- MgCrF<sub>5</sub> (space group C2/c), up-down-up-down spin configuration: DFT-LDA calculated bandgap energy 1.39 eV
- ordered ScHf<sub>0.5</sub>Zr<sub>1.5</sub>Zn<sub>3</sub> (space group I4mm), (001) plane strained biaxially by -1%: GGA-PBEsol calculated bandgap energy 0.00 eV